Simulation summary

| Formula | Space group | Case | Theory | Result |
|---|---|---|---|---|
| alpha-gallium mononitride | - | F<sub>N</sub>-As<sub>N</sub> | DFT (r2SCAN) | E<sub>b</sub> (As<sub>N</sub> (q = 0) + F<sub>N</sub> (q = +2) → (As<sub>N</sub>–F<sub>N</sub>) (q = +2), energy released on pairing) 0.16 eV; E<sub>b</sub> (As<sub>N</sub> (q = 0) + F<sub>N</sub> (q = 0) → (As<sub>N</sub>–F<sub>N</sub>) (q = 0), energy released on pairing) 1.08 eV |
| MgBaO<sub>2</sub> | Cmcm, no. 63 | N<sub>O</sub> defect, 4c site (0, 0.69, 0.25) | r2SCAN with HSE06 band edges | (0/1+) charge transition level above the VBM 1.30 eV; (0/1+) charge transition level below the CBM 3.38 eV; (1-/0) charge transition level above the VBM 2.59 eV; (1-/0) charge transition level below the CBM 2.09 eV |
| Sr2Mn2O5 | Pbam | (010) surface, ending in O over Sr | r2SCAN+U | Δz of surface O (positive away from the slab center) -0.41 Å |
| Fe3Co2Al3 | R3m | (0001) surface, ending in Fe over Al, Co and Fe | DFT (r2SCAN) | work function Φ 3.75 eV |